Task: estimate the r2SCAN meta-GGA result for Ba6Au5Ge (Cmmm).
Answer: unscreened plasma energy of the conduction electrons 2.59 eV, minimum unscreened plasma energy over polarizations 2.19 eV, lowest plasmon excitation energy 8.88 eV, localised surface plasmon Q factor (−ε1/ε2) for 633 nm light 0.65, solar absorptance αs (opaque) 46 % and light transmittance τv of a 10 nm layer 58 %

Q: What does r2SCAN meta-GGA give for GdMg2Ag (Fm-3m)?
A: The unscreened plasma energy of the conduction electrons is 2.91 eV, the lowest plasmon excitation energy is 11.23 eV, the solar absorptance αs (opaque) is 46 %, the light transmittance τv of a 10 nm layer is 31 % and the absorptive part ε2 of the interband dielectric function averaged from 800 to 2500 nm is 31.

Task: estimate the r2SCAN meta-GGA result for Sr2MgNbO6 (Fm-3m).
Answer: unscreened plasma energy of the conduction electrons 2.02 eV, lowest plasmon excitation energy 1.27 eV, energy width of the transparent range above the plasmon 3.29 eV, solar absorptance αs (opaque) 80 %, light transmittance τv of a 10 nm layer 98 % and absorptive part ε2 of the interband dielectric function averaged from 800 to 2500 nm 2.1

Task: estimate the r2SCAN meta-GGA result for Sr3Pd2Al9 (Immm).
Answer: unscreened plasma energy of the conduction electrons 3.25 eV, minimum unscreened plasma energy over polarizations 2.90 eV, lowest plasmon excitation energy 13.16 eV, localised surface plasmon Q factor (−ε1/ε2) for 633 nm light 0.14, solar absorptance αs (opaque) 40 % and light transmittance τv of a 10 nm layer 23 %

Q: What does r2SCAN meta-GGA give for Nb4Rh5Zn (P4/mmm)?
A: The unscreened plasma energy of the conduction electrons is 6.44 eV, the minimum unscreened plasma energy over polarizations is 5.76 eV, the lowest plasmon excitation energy is 10.22 eV, the localised surface plasmon Q factor (−ε1/ε2) for 633 nm light is 0.04, the solar absorptance αs (opaque) is 34 % and the light transmittance τv of a 10 nm layer is 14 %.

Task: estimate the r2SCAN meta-GGA result for Mg2Ir5PtB2 (P4/mbm).
Answer: unscreened plasma energy of the conduction electrons 4.05 eV, minimum unscreened plasma energy over polarizations 2.81 eV, lowest plasmon excitation energy 16.99 eV, localised surface plasmon Q factor (−ε1/ε2) for 633 nm light 0.00, solar absorptance αs (opaque) 42 % and light transmittance τv of a 10 nm layer 19 %

Task: estimate the r2SCAN meta-GGA result for YZr2Cu4Si4 (Immm).
Answer: unscreened plasma energy of the conduction electrons 3.10 eV, minimum unscreened plasma energy over polarizations 2.50 eV, lowest plasmon excitation energy 16.82 eV, solar absorptance αs (opaque) 48 %, light transmittance τv of a 10 nm layer 21 % and bandwidth of hyperbolic dispersion 0.00 eV

Task: estimate the r2SCAN meta-GGA result for LiV2B6 (P6/mmm).
Answer: unscreened plasma energy of the conduction electrons 4.18 eV, minimum unscreened plasma energy over polarizations 2.94 eV, localised surface plasmon Q factor (−ε1/ε2) for 633 nm light 0.30, solar absorptance αs (opaque) 39 %, light transmittance τv of a 10 nm layer 23 % and bandwidth of hyperbolic dispersion 0.00 eV

Task: estimate the r2SCAN meta-GGA result for Ca3Ni6SiB2 (R-3m).
Answer: unscreened plasma energy of the conduction electrons 2.98 eV, minimum unscreened plasma energy over polarizations 2.31 eV, lowest plasmon excitation energy 13.60 eV, localised surface plasmon Q factor (−ε1/ε2) for 633 nm light 0.41, solar absorptance αs (opaque) 42 % and light transmittance τv of a 10 nm layer 36 %

Q: What does r²SCAN+rVV10 give for AgAuSn2Se4 (Fmm2)?
A: The unscreened plasma energy of the conduction electrons is 3.00 eV, the minimum unscreened plasma energy over polarizations is 0.89 eV, the lowest plasmon excitation energy is 14.55 eV, the solar absorptance αs (opaque) is 64 %, the light transmittance τv of a 10 nm layer is 59 % and the bandwidth of hyperbolic dispersion is 0.70 eV.

Task: estimate the r2SCAN meta-GGA result for RhCu2Au (P4/mmm).
Answer: unscreened plasma energy of the conduction electrons 4.89 eV, minimum unscreened plasma energy over polarizations 4.18 eV, localised surface plasmon Q factor (−ε1/ε2) for 633 nm light 0.51, solar absorptance αs (opaque) 30 %, light transmittance τv of a 10 nm layer 21 % and bandwidth of hyperbolic dispersion 0.00 eV

Q: What does r2SCAN meta-GGA give for NbNiB2 (Pnma)?
A: The unscreened plasma energy of the conduction electrons is 3.73 eV, the minimum unscreened plasma energy over polarizations is 3.65 eV, the lowest plasmon excitation energy is 22.66 eV, the solar absorptance αs (opaque) is 46 %, the light transmittance τv of a 10 nm layer is 23 % and the bandwidth of hyperbolic dispersion is 0.00 eV.

Q: What does r2SCAN meta-GGA give for Hf2Fe3Ru (P63/mmc)?
A: The unscreened plasma energy of the conduction electrons is 2.88 eV, the minimum unscreened plasma energy over polarizations is 2.48 eV, the lowest plasmon excitation energy is 16.65 eV, the solar absorptance αs (opaque) is 40 %, the light transmittance τv of a 10 nm layer is 16 % and the bandwidth of hyperbolic dispersion is 0.00 eV.

Q: What does r2SCAN meta-GGA give for MgRhGa (P-62m)?
A: The unscreened plasma energy of the conduction electrons is 5.26 eV, the lowest plasmon excitation energy is 14.93 eV, the localised surface plasmon Q factor (−ε1/ε2) for 633 nm light is 0.61, the solar absorptance αs (opaque) is 32 %, the light transmittance τv of a 10 nm layer is 27 % and the bandwidth of hyperbolic dispersion is 0.00 eV.

Task: estimate the r2SCAN meta-GGA result for Zr6Al2P (P-62m).
Answer: unscreened plasma energy of the conduction electrons 2.93 eV, minimum unscreened plasma energy over polarizations 2.03 eV, lowest plasmon excitation energy 16.71 eV, localised surface plasmon Q factor (−ε1/ε2) for 633 nm light 0.24, solar absorptance αs (opaque) 45 % and light transmittance τv of a 10 nm layer 32 %

Task: estimate the r2SCAN meta-GGA result for LaCuGa (P6_3/mmc).
Answer: unscreened plasma energy of the conduction electrons 3.74 eV, minimum unscreened plasma energy over polarizations 3.41 eV, lowest plasmon excitation energy 12.45 eV, localised surface plasmon Q factor (−ε1/ε2) for 633 nm light 0.52, solar absorptance αs (opaque) 42 % and light transmittance τv of a 10 nm layer 44 %

Task: estimate the r2SCAN meta-GGA result for Zr2NiZn3 (P6_3/mmc).
Answer: unscreened plasma energy of the conduction electrons 3.58 eV, minimum unscreened plasma energy over polarizations 2.91 eV, lowest plasmon excitation energy 15.21 eV, localised surface plasmon Q factor (−ε1/ε2) for 633 nm light 0.30, solar absorptance αs (opaque) 40 % and light transmittance τv of a 10 nm layer 27 %

Q: What does r2SCAN meta-GGA give for CrRu3Ga2 (P4/mmm)?
A: The unscreened plasma energy of the conduction electrons is 4.92 eV, the minimum unscreened plasma energy over polarizations is 3.90 eV, the lowest plasmon excitation energy is 20.21 eV, the solar absorptance αs (opaque) is 41 %, the light transmittance τv of a 10 nm layer is 20 % and the bandwidth of hyperbolic dispersion is 0.00 eV.

Task: estimate the r2SCAN meta-GGA result for Y2NiCu3Ga4 (P-4m2).
Answer: unscreened plasma energy of the conduction electrons 5.27 eV, minimum unscreened plasma energy over polarizations 4.24 eV, lowest plasmon excitation energy 13.98 eV, localised surface plasmon Q factor (−ε1/ε2) for 633 nm light 0.82, solar absorptance αs (opaque) 34 % and light transmittance τv of a 10 nm layer 38 %

Q: What does r2SCAN meta-GGA give for MoRu3 (Imm2)?
A: The unscreened plasma energy of the conduction electrons is 6.84 eV, the minimum unscreened plasma energy over polarizations is 6.35 eV, the lowest plasmon excitation energy is 10.95 eV, the solar absorptance αs (opaque) is 30 %, the light transmittance τv of a 10 nm layer is 8 % and the bandwidth of hyperbolic dispersion is 0.00 eV.

Task: estimate the r2SCAN meta-GGA result for LaPdPt2Al2 (P-3m1).
Answer: unscreened plasma energy of the conduction electrons 5.08 eV, minimum unscreened plasma energy over polarizations 3.71 eV, lowest plasmon excitation energy 12.91 eV, localised surface plasmon Q factor (−ε1/ε2) for 633 nm light 0.26, solar absorptance αs (opaque) 35 % and light transmittance τv of a 10 nm layer 26 %

Task: estimate the r2SCAN meta-GGA result for Mn6RuPt (P4/mmm).
Answer: unscreened plasma energy of the conduction electrons 3.90 eV, lowest plasmon excitation energy 11.02 eV, solar absorptance αs (opaque) 41 %, light transmittance τv of a 10 nm layer 16 % and absorptive part ε2 of the interband dielectric function averaged from 800 to 2500 nm 31

Q: What does r2SCAN meta-GGA give for Li4Nd3Ge4 (Immm)?
A: The unscreened plasma energy of the conduction electrons is 2.72 eV, the minimum unscreened plasma energy over polarizations is 2.20 eV, the lowest plasmon excitation energy is 14.12 eV, the solar absorptance αs (opaque) is 54 %, the light transmittance τv of a 10 nm layer is 29 % and the bandwidth of hyperbolic dispersion is 0.00 eV.

Task: estimate the r2SCAN meta-GGA result for Ni2SnTe (P-6m2).
Answer: unscreened plasma energy of the conduction electrons 4.78 eV, minimum unscreened plasma energy over polarizations 4.12 eV, lowest plasmon excitation energy 17.35 eV, solar absorptance αs (opaque) 43 %, light transmittance τv of a 10 nm layer 29 % and bandwidth of hyperbolic dispersion 0.00 eV

Q: What does r2SCAN meta-GGA give for Hf2TiAgC (P4/mmm)?
A: The unscreened plasma energy of the conduction electrons is 3.09 eV, the lowest plasmon excitation energy is 15.54 eV, the solar absorptance αs (opaque) is 52 %, the light transmittance τv of a 10 nm layer is 25 %, the bandwidth of hyperbolic dispersion is 0.00 eV and the absorptive part ε2 of the interband dielectric function averaged from 800 to 2500 nm is 17.

Q: What does r2SCAN meta-GGA give for Y4ZnAl12 (Im-3m)?
A: The unscreened plasma energy of the conduction electrons is 4.14 eV, the lowest plasmon excitation energy is 14.60 eV, the localised surface plasmon Q factor (−ε1/ε2) for 633 nm light is 0.13, the solar absorptance αs (opaque) is 33 %, the light transmittance τv of a 10 nm layer is 12 % and the absorptive part ε2 of the interband dielectric function averaged from 800 to 2500 nm is 46.

Task: estimate the r2SCAN meta-GGA result for La3Al4Si4 (Immm).
Answer: unscreened plasma energy of the conduction electrons 3.50 eV, minimum unscreened plasma energy over polarizations 3.41 eV, lowest plasmon excitation energy 14.16 eV, localised surface plasmon Q factor (−ε1/ε2) for 633 nm light 0.36, solar absorptance αs (opaque) 38 % and light transmittance τv of a 10 nm layer 29 %

Q: What does r2SCAN meta-GGA give for AgZn4Al7 (P-3m1)?
A: The unscreened plasma energy of the conduction electrons is 8.52 eV, the minimum unscreened plasma energy over polarizations is 7.81 eV, the lowest plasmon excitation energy is 14.31 eV, the localised surface plasmon Q factor (−ε1/ε2) for 633 nm light is 1.2, the solar absorptance αs (opaque) is 13 % and the light transmittance τv of a 10 nm layer is 10 %.

Task: estimate the r2SCAN meta-GGA result for CaY2S3 (P-3m1).
Answer: unscreened plasma energy of the conduction electrons 3.51 eV, minimum unscreened plasma energy over polarizations 1.77 eV, lowest plasmon excitation energy 2.57 eV, energy width of the transparent range above the plasmon 1.23 eV, localised surface plasmon Q factor (−ε1/ε2) for 633 nm light 1.5 and solar absorptance αs (opaque) 39 %

Task: estimate the r2SCAN meta-GGA result for Ca2HfNbAs4 (P2/m).
Answer: unscreened plasma energy of the conduction electrons 3.25 eV, minimum unscreened plasma energy over polarizations 2.07 eV, lowest plasmon excitation energy 17.26 eV, solar absorptance αs (opaque) 59 %, light transmittance τv of a 10 nm layer 44 % and bandwidth of hyperbolic dispersion 0.00 eV

Task: estimate the r2SCAN meta-GGA result for Ta3Nb4Mo4 (C2/m).
Answer: unscreened plasma energy of the conduction electrons 6.13 eV, minimum unscreened plasma energy over polarizations 5.65 eV, lowest plasmon excitation energy 10.68 eV, localised surface plasmon Q factor (−ε1/ε2) for 633 nm light 0.20, solar absorptance αs (opaque) 32 % and light transmittance τv of a 10 nm layer 17 %

Task: estimate the r2SCAN meta-GGA result for Y4RuRh (I4_1/amd).
Answer: unscreened plasma energy of the conduction electrons 3.64 eV, lowest plasmon excitation energy 11.23 eV, localised surface plasmon Q factor (−ε1/ε2) for 633 nm light 0.08, solar absorptance αs (opaque) 45 %, light transmittance τv of a 10 nm layer 35 % and bandwidth of hyperbolic dispersion 0.00 eV